First-principles data

1. beta-gallium oxide in C2/m, complex of aluminum incorporated on the gallium sublattice and beryllium incorporated on the gallium sublattice, charge 0, spin 1/2, on the Ga site with 4 O at a mean 1.84 Å and the Ga site with 6 O at a mean 2.00 Å, about C1 symmetry, nucleus: Ga with 6 O at 1.92 to 2.08 Å, 2.08 Å from the atom with the most spin, the lower in isotropic coupling's size of 2 such: HSE06 hybrid DFT (remark: the isotropic part lacks core polarization) isotropic hyperfine parameter a(⁶⁹Ga) -51.8 MHz, b(⁶⁹Ga) (axial hf term, A∥ = a + 2b) -0.91 MHz
2. gallium nitride, complex of manganese incorporated on the gallium sublattice and a missing nitrogen atom, charge 0, spin 5/2, about Cs symmetry, nucleus: Ga with 4 N at 1.92 to 1.97 Å, 3.25 Å from the atom with the most spin, mean of 2 alike: DD-PBE0 on HSE06 geometries (remark: the isotropic part lacks core polarization) isotropic hyperfine parameter a(⁶⁹Ga) 8.44 MHz, b(⁶⁹Ga) (axial hf term, A∥ = a + 2b) 0.69 MHz
3. gallium arsenide, complex of beryllium incorporated on the gallium sublattice and a missing arsenic atom, charge -1, spin 1/2, about Cs symmetry, nucleus: Ga with 3 As at 2.49 Å, with the most spin: r2SCAN on HSE06 geometries (remark: this charge is never the stable one; the isotropic part lacks core polarization; in a test radical the isotropic part was over 25% off the all-electron value) isotropic hyperfine parameter a(⁶⁹Ga) 2089 MHz, b(⁶⁹Ga) (axial hf term, A∥ = a + 2b) 70.6 MHz